Computed values

r2SCAN+rVV10 gives palladium arsenide (PdAs<sub>3</sub>) (Im-3, no. 204) a magnetic moment per atom of 0.00 μB per atom.
r2SCAN predicts that copper manganese antimonide (Cu<sub>2</sub>MnSb) (R-3m, no. 166) has a heat of formation of 0.15 eV per atom.
r2SCAN gives intermetallic LaHgBi<sub>2</sub> (P4/nmm, no. 129) a heat of formation of -0.61 eV per atom.
r2SCAN gives potassium gold telluride (KAuTe) (P6<sub>3</sub>/mmc, no. 194) a magnetic moment per atom of 0.00 μB per atom.
G0W0 from r2SCAN gives cesium metazirconate (Cmcm, no. 63) a minimum direct gap from r²SCAN-based G₀W₀ of 6.19 eV and an E<sub>g</sub>,dir − E<sub>g</sub> (G0W0 on r2SCAN) of 0.03 eV.
r2SCAN+rVV10 predicts that NaScS<sub>2</sub>O<sub>8</sub> (P3, no. 143) has a min ω<sub>opt</sub>(Γ) of 63 1/cm and a highest zone-centre vibrational frequency including the LO shift of 1360 1/cm.
r2SCAN+D4 predicts that ZrAl<sub>2</sub>Te<sub>4</sub>Cl<sub>2</sub> (P-3m1, no. 164) has a theoretical density of 4.22 g/cm^3 and an energy above the lowest-energy combination of other phases of 20 meV per atom.
r2SCAN predicts that yttrium copper oxide (YCuO<sub>3</sub>) (P6<sub>3</sub>/mmc, no. 194) has a theoretical density of 5.45 g/cm^3, a cohesive energy of 5.54 eV per atom and a DOS(E<sub>F</sub>) of 0.149 per eV per atom.